DFT-HSE06 gives CaMgMnN2 (P-3m1) a calculated smallest direct band-gap energy Eg,dir of 1.59 eV.
DFT-HSE06 predicts that Cr2Se2S (C2/c, monoclinic) has a calculated smallest direct band-gap energy Eg,dir of 0.93 eV.
DFT-HSE06 gives Bi2Zn2Mn3In4Te8 (C2) a calculated smallest direct band-gap energy Eg,dir of 1.29 eV.
HSE06+D3 predicts that Y2ZrGeSe6 (Fdd2) has a calculated smallest direct band-gap energy Eg,dir of 1.79 eV and a density of 5.32 g/cm^3.
PBE0 predicts that Cu3BeO4 (P42/mmc, tetragonal) has a calculated smallest direct band-gap energy Eg,dir of 3.39 eV, a density of 5.62 g/cm^3 and an energy relative to the most stable decomposition products of 21 meV/atom.
DFT-HSE06 predicts that Cd2Ru2O7 (Fd-3m) has a calculated smallest direct band-gap energy Eg,dir of 1.54 eV.
DFT-HSE06 gives Ca3NbO5 (C2/m, monoclinic) a calculated smallest direct band-gap energy Eg,dir of 1.61 eV and a density of 3.81 g/cm^3.
DFT-HSE06 predicts that Y3ScO6 (Pm) has a calculated smallest direct band-gap energy Eg,dir of 5.39 eV and a calculated SOC-corrected band gap of 5.38 eV.
DFT-r2SCAN predicts that LaLu2N3 (P-3m1, trigonal) has a calculated smallest direct band-gap energy Eg,dir of 0.61 eV.
DFT-HSE06 gives BrF (Cmc21, orthorhombic) a calculated smallest direct band-gap energy Eg,dir of 2.70 eV.
DFT-HSE06 gives Be4CN (R-3m, rhombohedral) a calculated smallest direct band-gap energy Eg,dir of 1.10 eV.
DFT-HSE06 gives YMgScZrO6 (R3, rhombohedral) a calculated smallest direct band-gap energy Eg,dir of 6.41 eV and a calculated SOC-corrected band gap of 6.35 eV.
DFT-r2SCAN predicts that La2YCuO5 (Cm) has a calculated smallest direct band-gap energy Eg,dir of 3.04 eV.
r2SCAN+U predicts that MnInO2(BO3) (P3c1, trigonal) has a calculated smallest direct band-gap energy Eg,dir of 1.62 eV.
DFT-HSE06 gives ZnGaTe2I (Cm, monoclinic) a calculated smallest direct band-gap energy Eg,dir of 2.32 eV and a calculated SOC-corrected band gap of 1.75 eV.
DFT-r2SCAN predicts that Y2ZnGeO6 (Pca21) has a calculated smallest direct band-gap energy Eg,dir of 3.33 eV.
DFT-HSE06 gives CuHg2AlS4 (I-4, tetragonal) a calculated smallest direct band-gap energy Eg,dir of 1.34 eV and a calculated SOC-corrected band gap of 1.32 eV.
DFT-HSE06 gives GaAl2V3O12 (C2, monoclinic) a calculated smallest direct band-gap energy Eg,dir of 5.24 eV, a density of 2.59 g/cm^3 and an energy relative to the most stable decomposition products of 6 meV/atom.
r2SCANh gives cubic CaTiO3 (Pm-3m, cubic) a calculated smallest direct band-gap energy Eg,dir of 3.66 eV, a density of 3.98 g/cm^3 and an energy relative to the most stable decomposition products of 63 meV/atom. When CaTiO3 (Pnma) is measured, the density is 4.1 g/cm³ (293 K). When CaTiO3 (orthorhombic perovskite, Pnma) is measured, the smallest direct gap is 3.5 eV (Gamma-Gamma, approximate).
DFT-r2SCAN gives CsTaS4 (Cm, monoclinic) a calculated smallest direct band-gap energy Eg,dir of 1.55 eV.
DFT-HSE06 predicts that CsLiMnS2 (I-4m2, tetragonal) has a calculated smallest direct band-gap energy Eg,dir of 3.90 eV, a density of 3.51 g/cm^3 and an energy relative to the most stable decomposition products of -30 meV/atom.
DFT-HSE06 predicts that KP (P212121, orthorhombic) has a calculated smallest direct band-gap energy Eg,dir of 1.81 eV.
r2SCAN+U gives CoCrZrO5 (P-1, triclinic) a calculated smallest direct band-gap energy Eg,dir of 0.11 eV.
DFT-HSE06 gives CuBO2 (I-42d, tetragonal) a calculated smallest direct band-gap energy Eg,dir of 3.09 eV, a density of 5.50 g/cm^3 and an energy relative to the most stable decomposition products of 218 meV/atom.